Calculated properties

[the learned potential PET-MAD, at its own relaxed structure and not DFT's] Ir4B3 in Fmm2: mean atomic volume of the MLFF-optimized structure = 11.41 Å3/atom, MLIP formation energy (MLIP-relaxed structures) = -0.275 eV/atom, energy relative to competing phases from a machine-learning potential at its own optimized geometries = -1 meV/atom
[the learned potential PET-OMATPES, at its own relaxed structure and not DFT's] Ba2NiAs2 in Pmmn, orthorhombic: mean atomic volume of the MLFF-optimized structure = 29.63 Å3/atom, MLIP formation energy (MLIP-relaxed structures) = -1.026 eV/atom, energy relative to competing phases from a machine-learning potential at its own optimized geometries = 88 meV/atom